{"formula": "otherwise clean GaAs(110)", "case": "reaction PHC(CH3)3* → PH* + H* + CH2C(CH3)2(g) (β-hydride elimination; the group's β H atom goes to a surface As atom that is three or more bonds from its site) at two bonded surface atoms (Ga-PHC(CH3)3 and As-H), 1.35 nm² cell", "xc": "r²SCAN+rVV10", "remark": "not checked against measurements", "ΔE_rxn (separated products) [eV]": 2.42, "surface reaction energy excluding product desorption [eV]": 2.08, "energy of desorption of the gaseous product [eV]": 0.34}